Simulation summary

* ReRb$_{2}$I$_{6}$ in #225: r2SCAN+SOC (remark: not the ground state) CBM effective mass 1.37 m₀
* Cu$_{2}$HPS$_{4}$ in #1: GGA-PBEsol CBM effective mass 0.49 m₀
* ordered Na$_{0.5}$Li$_{0.5}$AuBr$_{2}$ in #10: GGA-PBEsol CBM effective mass 0.41 m₀
* In$_{2}$S$_{2}$Se in #166, 2D sheet, 2L: r2SCAN+D3(BJ) (remark: doubtful: the cells may differ in a second way, such as a distortion that only some of them made, so their differences needn't come from the stated change) CBM effective mass 0.28 m₀
* CdSnPAs in I212121: TASK CBM effective mass 0.07 m₀
* ordered Cs$_{2}$Zn$_{0.5}$Cd$_{0.5}$SbH in #6: AM05 CBM effective mass 0.39 m₀
* Pb5S2I6 in C2/m, sheet, 3 layers: rVV10 CBM effective mass 0.36 m₀
* ZnSiSb$_{2}$ in #122: GGA-PBEsol CBM effective mass 0.15 m₀
* Cd$_{3}$PbSe$_{2}$S$_{2}$ in #25: GGA-PBEsol CBM effective mass 0.21 m₀
* HfCu$_{2}$Se$_{3}$ in #11, 2D sheet, 2L: r2SCAN+D3(BJ) CBM effective mass 0.34 m₀
* Al$_{3}$AgAs$_{2}$Te$_{2}$ in #115: HISS CBM effective mass 0.37 m₀
* InYSe$_{2}$ in #160: HSE06 hybrid DFT CBM effective mass 0.46 m₀
* ThCs$_{2}$I$_{4}$Br$_{2}$ in #139: r2SCAN meta-GGA (remark: doubtful) CBM effective mass 1.45 m₀
* Fr2NbSeBr5 in I4mm: HSE06 hybrid DFT CBM effective mass 1.75 m₀
* Na4Y2ScInSe8 in C2/m: r2SCAN meta-GGA CBM effective mass 0.23 m₀
* InCdCsP$_{2}$ in #12: TASK CBM effective mass 0.35 m₀
* TiCu$_{2}$Li$_{2}$S$_{4}$ in #121: r2SCAN meta-GGA CBM effective mass 1.83 m₀
* lanthanum scandate (LaScO$_{3}$) in #187: r2SCAN meta-GGA CBM effective mass 0.56 m₀
* ordered Rb$_{0.5}$Li$_{0.5}$HCl$_{2}$ in #23: HSE06 hybrid DFT CBM effective mass 0.49 m₀
* MoYN$_{3}$ in #26: GGA-PBEsol CBM effective mass 0.75 m₀
* HfZr7N8O4 in Imm2: MS-B86bl (remark: doubtful) CBM effective mass 0.34 m₀
* NiPt$_{3}$O$_{8}$ in #166, 2D sheet, 2L: r2SCAN+rVV10 (remark: doubtful) CBM effective mass 2.73 m₀
* SnTi$_{2}$Hf$_{2}$S$_{10}$ in #12: rev-vdW-DF2 CBM effective mass 0.71 m₀
* CuLaMgP$_{2}$ in #156: GGA-PBEsol CBM effective mass 0.47 m₀
* WMoS3Se in C2/m, sheet, 3 layers: HSE06+D3(BJ) CBM effective mass 0.43 m₀
* HgTeCl in #2, 2D sheet, 4L: r2SCAN+D3(BJ)+SOC CBM effective mass 0.21 m₀
* Al6AsN5 in P31m: HSE06 hybrid DFT CBM effective mass 0.28 m₀
* CdBa$_{2}$AsP in #46: r2SCAN meta-GGA CBM effective mass 0.50 m₀
* MgTeMoO$_{6}$ in #18, 2D sheet, thickness 1 layer: HSE06 hybrid DFT CBM effective mass 1.00 m₀
* TiRb$_{2}$Br$_{4}$I$_{2}$ in #12: MS0 (remark: doubtful) CBM effective mass 2.30 m₀
* Cu$_{3}$BiY$_{2}$O$_{6}$ in #12: GGA-PBEsol CBM effective mass 2.01 m₀
* ordered Ba$_{0.5}$Ca$_{1.5}$Ge in #26: r2SCAN meta-GGA CBM effective mass 0.24 m₀